First-principles data

r²SCAN+U predicts that K3Ca2UO6 [C2/m] (at 600 K) has a lattice thermal conductivity within one 100 nm grain (a) of 2.1 W/(m K), a lattice thermal conductivity within one 100 nm grain (b) of 2.0 W/(m K) and a lattice thermal conductivity within one 100 nm grain (c) of 1.6 W/(m K).
r²SCAN gives LaErO₃ [Pnma] (absolute temperature 300 K) a lattice thermal conductivity within one 100 nm grain (a) of 1.8 W/(m K), a lattice thermal conductivity within one 100 nm grain (b) of 1.8 W/(m K) and a lattice thermal conductivity within one 100 nm grain (c) of 1.7 W/(m K).
r²SCAN predicts that RbSmP₄O₁₂ [C2/c] (absolute temperature 600 K) has a lattice thermal conductivity within one 100 nm grain (a) of 1.0 W/(m K), a lattice thermal conductivity within one 100 nm grain (b) of 0.97 W/(m K) and a lattice thermal conductivity within one 100 nm grain (c) of 0.87 W/(m K).
r²SCAN+rVV10 gives Ag2ZnSnTe2S2 [Fmm2] (at 300 K) a lattice thermal conductivity within one 100 nm grain (a) of 1.2 W/(m K), a lattice thermal conductivity within one 100 nm grain (b) of 0.98 W/(m K) and a lattice thermal conductivity within one 100 nm grain (c) of 0.46 W/(m K).
r²SCAN predicts that BaBi2Al4O12 [I4/m] (at 600 K) has a lattice thermal conductivity within one 100 nm grain (a) of 1.9 W/(m K), a lattice thermal conductivity within one 100 nm grain (b) of 1.9 W/(m K) and a lattice thermal conductivity within one 100 nm grain (c) of 2.6 W/(m K).
r²SCAN gives BaSrMgSi₂O₇ [P2₁] (absolute temperature 300 K) a lattice thermal conductivity within one 100 nm grain (a) of 1.4 W/(m K), a lattice thermal conductivity within one 100 nm grain (b) of 2.2 W/(m K) and a lattice thermal conductivity within one 100 nm grain (c) of 2.2 W/(m K).
r²SCAN+U gives ErMnO₃ [Pnma] (absolute temperature 300 K) a lattice thermal conductivity within one 100 nm grain (a) of 3.2 W/(m K), a lattice thermal conductivity within one 100 nm grain (b) of 4.4 W/(m K) and a lattice thermal conductivity within one 100 nm grain (c) of 3.6 W/(m K).
r²SCAN+U predicts that NiTi2O5 [Cmcm] (at 300 K) has a lattice thermal conductivity within one 100 nm grain (a) of 6.0 W/(m K), a lattice thermal conductivity within one 100 nm grain (b) of 4.8 W/(m K) and a lattice thermal conductivity within one 100 nm grain (c) of 4.8 W/(m K).
r²SCAN+U predicts that Ca₂MnZrO₆ [P2₁/c] (absolute temperature 300 K) has a lattice thermal conductivity within one 100 nm grain (a) of 4.4 W/(m K), a lattice thermal conductivity within one 100 nm grain (b) of 4.1 W/(m K) and a lattice thermal conductivity within one 100 nm grain (c) of 4.3 W/(m K).
r²SCAN+U gives FeSiP₃O₁₁ [R-3c] (absolute temperature 600 K) a lattice thermal conductivity within one 100 nm grain (a) of 2.0 W/(m K), a lattice thermal conductivity within one 100 nm grain (b) of 2.0 W/(m K) and a lattice thermal conductivity within one 100 nm grain (c) of 2.2 W/(m K).
r²SCAN+U predicts that Cu₂NiO₃ [Pmmn] (absolute temperature 600 K) has a lattice thermal conductivity within one 100 nm grain (a) of 8.0 W/(m K), a lattice thermal conductivity within one 100 nm grain (b) of 4.7 W/(m K) and a lattice thermal conductivity within one 100 nm grain (c) of 3.5 W/(m K).
r²SCAN predicts that ZnGa4As4S [R3m] (at 300 K) has a lattice thermal conductivity within one 100 nm grain (a) of 9.6 W/(m K), a lattice thermal conductivity within one 100 nm grain (b) of 9.6 W/(m K) and a lattice thermal conductivity within one 100 nm grain (c) of 6.0 W/(m K).
r²SCAN predicts that ZrTi₂O₆ [Cm] (absolute temperature 300 K) has a lattice thermal conductivity within one 100 nm grain (a) of 2.0 W/(m K), a lattice thermal conductivity within one 100 nm grain (b) of 2.8 W/(m K) and a lattice thermal conductivity within one 100 nm grain (c) of 1.7 W/(m K).
r²SCAN+U predicts that MgMnSi2O6 [C2/c] (at 300 K) has a lattice thermal conductivity within one 100 nm grain (a) of 3.0 W/(m K), a lattice thermal conductivity within one 100 nm grain (b) of 2.3 W/(m K) and a lattice thermal conductivity within one 100 nm grain (c) of 5.4 W/(m K).
r²SCAN+rVV10 predicts that K₂BiScTe₄ [P2/m] (absolute temperature 300 K) has a lattice thermal conductivity within one 100 nm grain (a) of 1.5 W/(m K), a lattice thermal conductivity within one 100 nm grain (b) of 1.9 W/(m K) and a lattice thermal conductivity within one 100 nm grain (c) of 1.1 W/(m K).
r²SCAN+U predicts that Zn₂Mn(PO₄)₂ [P2₁/c] (absolute temperature 600 K) has a lattice thermal conductivity within one 100 nm grain (a) of 1.3 W/(m K), a lattice thermal conductivity within one 100 nm grain (b) of 1.1 W/(m K) and a lattice thermal conductivity within one 100 nm grain (c) of 1.3 W/(m K).
r²SCAN+U gives wolframite-type MnWO₄ (absolute temperature 600 K) a lattice thermal conductivity within one 100 nm grain (a) of 2.4 W/(m K), a lattice thermal conductivity within one 100 nm grain (b) of 1.7 W/(m K) and a lattice thermal conductivity within one 100 nm grain (c) of 3.5 W/(m K).
r²SCAN predicts that BiRuO₄ [Pc] (absolute temperature 300 K) has a lattice thermal conductivity within one 100 nm grain (a) of 1.3 W/(m K), a lattice thermal conductivity within one 100 nm grain (b) of 1.7 W/(m K) and a lattice thermal conductivity within one 100 nm grain (c) of 2.8 W/(m K).
r²SCAN+U gives Sr₂Mn₂O₅ [Pbam] (absolute temperature 600 K) a lattice thermal conductivity within one 100 nm grain (a) of 2.2 W/(m K), a lattice thermal conductivity within one 100 nm grain (b) of 1.9 W/(m K) and a lattice thermal conductivity within one 100 nm grain (c) of 3.1 W/(m K).
r²SCAN+rVV10 gives BaIn2Te2S2 [Cccm] (at 600 K) a lattice thermal conductivity within one 100 nm grain (a) of 0.90 W/(m K), a lattice thermal conductivity within one 100 nm grain (b) of 0.50 W/(m K) and a lattice thermal conductivity within one 100 nm grain (c) of 0.43 W/(m K).
r²SCAN+rVV10 gives Hf₂TiS₆ [C2/m] (absolute temperature 300 K) a lattice thermal conductivity within one 100 nm grain (a) of 1.3 W/(m K), a lattice thermal conductivity within one 100 nm grain (b) of 4.3 W/(m K) and a lattice thermal conductivity within one 100 nm grain (c) of 1.8 W/(m K).
r²SCAN+rVV10 predicts that CuHg₂GaSe₄ [I-42m] (absolute temperature 300 K) has a lattice thermal conductivity within one 100 nm grain (a) of 1.0 W/(m K), a lattice thermal conductivity within one 100 nm grain (b) of 1.0 W/(m K) and a lattice thermal conductivity within one 100 nm grain (c) of 0.50 W/(m K).
r²SCAN+rVV10 predicts that Ba₂SnSe₃F₂ [Pnma] (absolute temperature 300 K) has a lattice thermal conductivity within one 100 nm grain (a) of 1.8 W/(m K), a lattice thermal conductivity within one 100 nm grain (b) of 1.4 W/(m K) and a lattice thermal conductivity within one 100 nm grain (c) of 1.3 W/(m K).
r²SCAN predicts that WO₃ [P2₁2₁2₁] (absolute temperature 600 K) has a lattice thermal conductivity within one 100 nm grain (a) of 4.0 W/(m K), a lattice thermal conductivity within one 100 nm grain (b) of 4.8 W/(m K) and a lattice thermal conductivity within one 100 nm grain (c) of 2.7 W/(m K).
r²SCAN gives Sr₂CuZn₂P₃ [P6₃/mmc] (absolute temperature 300 K) a lattice thermal conductivity within one 100 nm grain (a) of 4.8 W/(m K), a lattice thermal conductivity within one 100 nm grain (b) of 4.8 W/(m K) and a lattice thermal conductivity within one 100 nm grain (c) of 2.2 W/(m K).
r²SCAN gives LaPO₄ [P6₂22] (absolute temperature 300 K) a lattice thermal conductivity within one 100 nm grain (a) of 2.5 W/(m K), a lattice thermal conductivity within one 100 nm grain (b) of 2.5 W/(m K) and a lattice thermal conductivity within one 100 nm grain (c) of 4.2 W/(m K).
r²SCAN predicts that La₂O₂Te [I4/mmm] (absolute temperature 300 K) has a lattice thermal conductivity within one 100 nm grain (a) of 7.1 W/(m K), a lattice thermal conductivity within one 100 nm grain (b) of 7.1 W/(m K) and a lattice thermal conductivity within one 100 nm grain (c) of 2.5 W/(m K).
r²SCAN+U predicts that VSiO₃ [C2/c] (absolute temperature 300 K) has a lattice thermal conductivity within one 100 nm grain (a) of 9.9 W/(m K), a lattice thermal conductivity within one 100 nm grain (b) of 8.4 W/(m K) and a lattice thermal conductivity within one 100 nm grain (c) of 14 W/(m K).
r²SCAN predicts that BaPdPtO₆ [P312] (absolute temperature 300 K) has a lattice thermal conductivity within one 100 nm grain (a) of 5.8 W/(m K), a lattice thermal conductivity within one 100 nm grain (b) of 5.8 W/(m K) and a lattice thermal conductivity within one 100 nm grain (c) of 2.1 W/(m K).
r²SCAN+rVV10 predicts that α-SnTe (absolute temperature 300 K) (remark: These force constants put the top of the spectrum at 143 cm⁻¹, where frozen waves give 133, so the fit is doubtful) has a lattice thermal conductivity within one 100 nm grain (a) of 2.3 W/(m K), a lattice thermal conductivity within one 100 nm grain (b) of 2.3 W/(m K) and a lattice thermal conductivity within one 100 nm grain (c) of 2.2 W/(m K).
r²SCAN gives BaPr₂CoS₅ [I4/mcm] (absolute temperature 300 K) a lattice thermal conductivity within one 100 nm grain (a) of 1.2 W/(m K), a lattice thermal conductivity within one 100 nm grain (b) of 1.2 W/(m K) and a lattice thermal conductivity within one 100 nm grain (c) of 1.2 W/(m K).
r²SCAN+U predicts that ZnCoP₂O₇ [P2₁/c] (absolute temperature 300 K) has a lattice thermal conductivity within one 100 nm grain (a) of 2.6 W/(m K), a lattice thermal conductivity within one 100 nm grain (b) of 2.3 W/(m K) and a lattice thermal conductivity within one 100 nm grain (c) of 2.5 W/(m K).